DFT results

r2SCAN+U, with HSE06's ε∞ predicts that MnZrO3 (R3c, rhombohedral) has a highest Γ-point phonon frequency including LO–TO splitting of 735 1/cm.

HSE06 gives MgGa2H2F6 (P-3m1, trigonal) a theoretical smallest direct band-gap energy Eg,dir of 7.82 eV.